First-principles data

Si adatom on Ru(0001) already carrying 11.8 O atoms/nm², 1.02 nm² surface supercell
functional: rev-vdW-DF2
shortest Si-Ru distance (adsorbate Si, surface Ru): 2.44 Å

Si$_2$H$_6$ on the bare RuAl(110) surface, coverage 1.00 per nm², reacted: split into 2 × SiH (on Ru) and 4 × H (on Ru), 4 Si-H and 1 Si-Si bonds opened
functional: rev-vdW-DF2
shortest adsorbate–surface Si–Ru distance: 2.28 Å

SiH$_3$SiH$_2$ adsorbate on Ru/Si-terminated RuSi(110) in the CsCl structure
functional: rev-vdW-DF2
remark: a bond is so stretched that an adsorbate may be little more than its pieces; some starts fell apart, so it may be short-lived
shortest Si-Ru distance (adsorbate Si, surface Ru): 2.41 Å
shortest Si-Si bond length at the adsorbate/surface interface: 2.93 Å
shortest H-Ru distance (adsorbate H, surface Ru): 1.73 Å
maximum Si–H bond distance in the adsorbate: 1.73 Å